Calculated properties

[r2SCAN meta-GGA] Ti₃NiPd₂O in Fd3̄m: mass per unit volume = 7.80 g/cm³, energy relative to competing phases = 108 meV atom⁻¹, cohesive energy E_c = 5.36 eV/atom, total DOS at the Fermi energy = 0.66 per eV per atom
[r2SCAN meta-GGA] Sm₅Ir₂O₁₂ in I4₁/a: mass per unit volume = 8.88 g/cm³, energy relative to competing phases = 54 meV atom⁻¹
[r2SCAN+rVV10] LaTe₃S in P2₁/m, spin-paired calculation: mass per unit volume = 6.12 g/cm³, cohesive energy E_c = 4.13 eV/atom, total DOS at the Fermi energy = 0.216 per eV per atom
[DFT (PBEsol)] Cr₃CoBe₃B₂ in P6̄2m: mass per unit volume = 5.72 g/cm³, energy relative to competing phases = 171 meV atom⁻¹, total DOS at the Fermi energy = 0.59 per eV per atom
[r2SCAN meta-GGA] Cs₄CdGa₁₂Bi₆P₄ in I4̄3m: mass per unit volume = 6.54 g/cm³, cohesive energy E_c = 2.73 eV/atom
[r2SCAN meta-GGA] AcRhO3 in Pnma: mass per unit volume = 9.56 g/cm³, energy relative to competing phases = -81 meV atom⁻¹, cohesive energy E_c = 5.84 eV/atom
[r2SCAN+rVV10] Pd₃AuBi₈ in R3̄: mass per unit volume = 11.64 g/cm³, energy relative to competing phases = 18 meV atom⁻¹, cohesive energy E_c = 3.28 eV/atom, total DOS at the Fermi energy = 0.39 per eV per atom
[r2SCAN meta-GGA] spodumene (LiAlSi₂O₆): mass per unit volume = 3.17 g/cm³, energy relative to competing phases = 7 meV atom⁻¹, cohesive energy E_c = 6.18 eV/atom [measured: density 3.2 g/cm³ (spodumene, specific gravity of mineral)]
[r2SCAN+rVV10] Bi2O3 in Pnma: mass per unit volume = 8.90 g/cm³, cohesive energy E_c = 4.03 eV/atom [measured: Bi2O3 (P21/c): cohesive energy 1735.6 kJ/mol (298.15 K, enthalpy of atomisation at 298 K); Bi2O3 (monoclinic, P21/c): density 9.04 g/cm³]
[r2SCAN+U] Ni₄CoO₈ in R3̄m: mass per unit volume = 5.17 g/cm³, energy relative to competing phases = 101 meV atom⁻¹
[r2SCAN meta-GGA] NaMo₃Te₃ in P6₃/m: mass per unit volume = 6.54 g/cm³, energy relative to competing phases = -59 meV atom⁻¹, cohesive energy E_c = 4.04 eV/atom
[r2SCAN+rVV10] Nb₇O₁₂F₉ in R3: mass per unit volume = 3.96 g/cm³, energy relative to competing phases = -5 meV atom⁻¹, cohesive energy E_c = 6.34 eV/atom, total DOS at the Fermi energy = 0.26 per eV per atom
[r2SCAN+U] Ta₆V₃O₁₁ in P3̄m1: mass per unit volume = 10.23 g/cm³, energy relative to competing phases = 77 meV atom⁻¹
[r2SCAN meta-GGA] ZnHfO₃ in R3̄c: mass per unit volume = 8.21 g/cm³, energy relative to competing phases = 79 meV atom⁻¹, cohesive energy E_c = 6.13 eV/atom
[r2SCAN meta-GGA] NASICON-type MnTi₄(PO₄)₆: mass per unit volume = 3.05 g/cm³, energy relative to competing phases = -12 meV atom⁻¹, cohesive energy E_c = 5.89 eV/atom [measured: density 3.083 g/cm³ (single crystal, calculated from X-ray cell, X-ray diffraction)]
[r2SCAN meta-GGA] LiSc₂HfO₂N₂ in Pmmm: mass per unit volume = 6.51 g/cm³, energy relative to competing phases = 93 meV atom⁻¹, cohesive energy E_c = 6.49 eV/atom, total DOS at the Fermi energy = 0.13 per eV per atom
[r2SCAN meta-GGA] GeC₃F in P3̄m1: mass per unit volume = 2.72 g/cm³, energy relative to competing phases = 88 meV atom⁻¹, cohesive energy E_c = 6.08 eV/atom, total DOS at the Fermi energy = 0.06 per eV per atom
[r2SCAN meta-GGA] Li₂BaW₂O₈ in P2₁/c: mass per unit volume = 4.99 g/cm³, energy relative to competing phases = 41 meV atom⁻¹, cohesive energy E_c = 5.96 eV/atom
[r2SCAN+rVV10] BaCuSbF in P4/nmm: mass per unit volume = 6.33 g/cm³, energy relative to competing phases = 36 meV atom⁻¹, cohesive energy E_c = 4.41 eV/atom, total DOS at the Fermi energy = 0.32 per eV per atom
[r2SCAN+U] LiNbO3-type FeInO3 in R3c: mass per unit volume = 6.40 g/cm³, energy relative to competing phases = 35 meV atom⁻¹
[r2SCAN+rVV10] Au4Sn in R-3m: mass per unit volume = 14.99 g/cm³, cohesive energy E_c = 3.69 eV/atom, total DOS at the Fermi energy = 0.34 per eV per atom
[r2SCAN meta-GGA] Be₂Al in P6₃/mmc: mass per unit volume = 2.41 g/cm³, energy relative to competing phases = 59 meV atom⁻¹, cohesive energy E_c = 3.67 eV/atom, total DOS at the Fermi energy = 0.31 per eV per atom
[r2SCAN+rVV10] Nb₂SiTe₄ in P1̄: mass per unit volume = 6.65 g/cm³, energy relative to competing phases = -29 meV atom⁻¹, cohesive energy E_c = 4.62 eV/atom
[r2SCAN meta-GGA] Pd₂TiO₆ in P4₂/mnm: mass per unit volume = 6.23 g/cm³, energy relative to competing phases = 26 meV atom⁻¹, cohesive energy E_c = 4.71 eV/atom